Computed values

[r2SCAN on HSE06 geometries] 4H-CSi (#186), Ag on the Si site (Ag_Si), 4H polytype, charge 0, spin 3/2, on the hexagonal site of Si, about C3v symmetry, nucleus: C with 4 Si at 1.87 to 1.89 Å, 4.78 Å from the atom with the most spin, mean of 6 alike (remark: in a test radical the isotropic part was over 25% off the all-electron value): ¹³C isotropic hyperfine parameter a_iso = 5.38 MHz, axial component b of the carbon-13 hyperfine tensor (A∥ = a + 2b) = 1.74 MHz